Simulation summary

[transition-state theory on HSE06-D3(BJ)//r2SCAN+rVV10 with a ωB97M-V cluster correction] α-cristobalite SiO2(101) with 4.9 single silanols per nm², reaction O-WCl4* + SiH4 → O-WHCl3* + SiH3Cl (ligand swap with a co-reactant; following O-H* + WCl5 → O-WCl4* + HCl; the grafted W is bonded to one O and one OH of the surface), 1.63 nm² cell (remark: not checked against measurements): log10 of the rate constant in s⁻¹ from the adsorbed state at 300 °C = 4.6, log10 of the rate constant in s⁻¹ from the adsorbed state at 400 °C = 5.7